First-principles data

At the mBEEF level, a (110) slab of Ta₂Ru₃IrAl₂ (P4mm) (film thickness 10.8 Å) shows a work function Φ of 4.75 eV.

At the DFT (LDA) level, a (010) film of Au3In5Sn (about 14 Å thick ({110} on the underlying cubic axes), with Sb for the outermost In) shows a work function Φ of 4.46 eV.

According to DFT (r2SCAN), a (001) slab of MgRhIn₂ (Cmcm) (film thickness 16.8 Å) has a work function Φ of 3.97 eV.

At the HISS level, a film, in (101) orientation, of LaSc₅Zn₄ (thickness ≈ 10 Å, indices referred to the ordered cell) shows a work function Φ of 3.55 eV.

According to hybrid DFT (HSE06), a (010) slab of Y₆CSe₅ (C2/m) (film thickness 5.9 Å) has a work function Φ of 2.67 eV.

At the vdW-DF-C09 level, the (100) surface of FePtCu2 (I-4m2) (7.4 Å film) shows a work function Φ of 4.79 eV.

According to DFT (LDA), an isolated sheet of RuInI₆ (C2) (layer count 2) has a work function Φ of 5.44 eV.

At the DFT (PBEsol) level, a (100) slab of ordered W₀.₇₅Mo₀.₂₅ (P4/nmm) (film thickness 9.4 Å) shows a work function Φ of 4.23 eV.

At the hybrid DFT (HSE06) level, a (100) film of Pd8SbTe2 (about 7 Å thick (on the ordered crystal's own axes)) (remark: doubtful) shows a work function Φ of 4.63 eV.

At the hybrid DFT (HSE06) level, the (10-10) surface of La3Pd2CuIn3 (P-62m) (13.2 Å film) shows a work function Φ of 2.63 eV.

According to DFT (r2SCAN), a (110) slab of RuCoGaGe (F4̄3m) (film thickness 6.2 Å) has a work function Φ of 4.83 eV.

At the DFT (r2SCAN) level, a (112̄0) slab of TaSn₂ (P6₂22) (film thickness 6.2 Å) shows a work function Φ of 4.20 eV.

At the hybrid DFT (HSE06) level, a (001) slab of Ti₂VC₂ (C2/m) (film thickness 16.6 Å) shows a work function Φ of 2.58 eV.

At the AM05 level, a (0001) slab of V₂Mo₂Al₃ (R3̄m) (film thickness 12.3 Å) shows a work function Φ of 4.14 eV.

At the WC level, a (100) slab of TaNb₂Ge₂ (P4/mbm) (film thickness 6.8 Å) shows a work function Φ of 4.10 eV.

At the DFT (r2SCAN) level, a (100) slab of VCr₇ (I4/mmm) (film thickness 8.0 Å) shows a work function Φ of 4.89 eV.

At the DFT (r2SCAN) level, the (010) surface of InAu2SnBi (C2/m) (8.9 Å film) shows a work function Φ of 4.33 eV.

According to hybrid DFT (HSE06), a (110) slab of Ta₈Nb₃ (C2/m) (film thickness 4.4 Å) has a work function Φ of 4.11 eV.

At the DFT (PBEsol) level, a (10-10) film of WRu5 (about 8 Å thick ({11-20} on the underlying hexagonal axes)) shows a work function Φ of 4.53 eV.

At the PBEsol+SOC level, a (001) slab of Ga₂Al (P4/mmm) (film thickness 6.1 Å) shows a work function Φ of 4.53 eV.

At the DFT (LDA) level, a (010) slab of β-RbCO₂ (film thickness 22.6 Å) (remark: doubtful) shows a work function Φ of 4.11 eV.

According to DFT (r2SCAN), the (100) surface of SrMg2InGe (I4mm) (9.1 Å film) has a work function Φ of 3.39 eV.

According to r2SCAN+rVV10, the (100) surface of Y2AuSi2 (P4/mbm) (6.8 Å film) has a work function Φ of 3.18 eV.

At the hybrid DFT (HSE06) level, a (101̄0) slab of LaIrSb (P6̄2m) (film thickness 6.5 Å) shows a work function Φ of 2.47 eV.

According to WC, a film, in (100) orientation, of Sc₃SiN (thickness ≈ 9 Å, indices referred to the ordered cell) has a work function Φ of 2.38 eV.

At the DFT (r2SCAN) level, the (001) surface of Au3InSb2 (I4/mmm) (8.6 Å film) shows a work function Φ of 4.62 eV.

At the HSE03 level, the (010) surface of PtNi2Cu3 (Cm) (3.9 Å film) (remark: doubtful) shows a work function Φ of 4.42 eV.

According to SG4, a (101̄0) slab of Ti₃Nb₃GeSi₂ (P6̄2m) (film thickness 5.9 Å) has a work function Φ of 3.88 eV.

According to HSE06+D3(BJ), an isolated sheet of TaNi₂S₃ (P2₁/m) (number of layers: 1) has a work function Φ of 5.68 eV.

According to hybrid DFT (HSE06), a (101̄0) slab of Hf₆AlAs₂ (P6̄2m) (film thickness 12.5 Å) has a work function Φ of 3.56 eV.

At the r2SCAN+D3(BJ) level, an isolated sheet of ordered Hf₀.₅Ti₀.₅SeTe (Cm) (layer count 2) shows a work function Φ of 5.09 eV.

At the hybrid DFT (HSE06) level, a (100) slab of Ba₅Sr₄ (I4/mmm) (film thickness 7.2 Å) shows a work function Φ of 2.46 eV.